First-principles data

At the harmonic transition-state theory on rev-vdW-DF2 level, the reaction Ru(CH2CHCHCH2)(PhEt)* → Ru(CH2CHCHCH)(PhEt)* + H* on Ru(0001) precovered with 7.5 H per nm² (1.59 nm² cell, PhEt: ethylbenzene) (remark: this method missed its lab check on clean surfaces' barriers; the barrier may be far too high, as the path may not begin at the reactant's lowest pose; may be too fast, as any rise to the separated fragments isn't counted) shows a log10 of the forward rate constant in s⁻¹ at 200 °C of 5.9, a log10 of the forward rate constant in s⁻¹ at 300 °C of 7.1, a log10 of the forward rate constant in s⁻¹ at 400 °C of 7.9 and a base-10 logarithm of the reaction probability per incident gas molecule at 300 °C, if not blocked by the layer of 0.0.